Calculated properties

cubic PoO$_{2}$ (polonium dioxide) (space group Fm$\bar{3}$m), O$_{\mathrm{i}}$ by DD-RSH-CAM → ε(0/2-) − E$_{v}$ 0.99 eV, E$_{c}$ − ε(0/2-) 1.84 eV
diamond (carbon), Sn$_{\mathrm{C}}$-Sn$_{\mathrm{C}}$ pair by HSE (remark: Sn_C–Sn_C(+1) may not be converged; Sn_C–Sn_C(0) may not be converged) → ε(+/0) − E$_{v}$ 2.06 eV, E$_{c}$ − ε(+/0) 3.25 eV
tetragonal Ga$_{2}$GeTe (space group I$\bar{4}$2d), H$_{\mathrm{i}}$ by r2SCAN+rVV10 with HSE06 band edges → ε(+/-) − E$_{v}$ 0.50 eV, E$_{c}$ − ε(+/-) 0.63 eV
Ga4AlSb5 (space group R3m), Si on Ga's site, site 3a at 0 0 0.6 by r2SCAN+rVV10 with HSE06 band edges → ε(+/0) − E$_{v}$ 0.96 eV, E$_{c}$ − ε(+/0) 0.00 eV
orthorhombic PtP$_{2}$O$_{6}$ (space group Pmna), C$_{\mathrm{O}}$, at (x, y, z) = (0.25, 0.35, 0.25), Wyckoff 4g by HSE (remark: further charges may be stable) → ε(0/-) − E$_{v}$ 2.04 eV, E$_{c}$ − ε(0/-) 2.35 eV, ε(-/2-) − E$_{v}$ 3.77 eV, E$_{c}$ − ε(-/2-) 0.62 eV
triclinic HfNa$_{2}$Si$_{2}$O$_{7}$ (space group P$\bar{1}$), Si$_{\mathrm{Hf}}$ by r2SCAN with HSE06 band edges (remark: further charges may be stable) → ε(+/0) − E$_{v}$ 1.42 eV, E$_{c}$ − ε(+/0) 5.06 eV
Ca2LaNbO6 (space group Pc), La on Ca's site, site 2a at 0 0.19 0 by HSE (remark: further charges may be stable) → ε(+/0) − E$_{v}$ 4.39 eV, E$_{c}$ − ε(+/0) 0.71 eV
trigonal Al$_{2}$Mg$_{2}$Se$_{5}$ (space group P$\bar{3}$m1), Mg$_{\mathrm{Al}}$ by r2SCAN+rVV10 with HSE06 band edges (remark: further charges may be stable) → ε(0/-) − E$_{v}$ 0.57 eV, E$_{c}$ − ε(0/-) 1.56 eV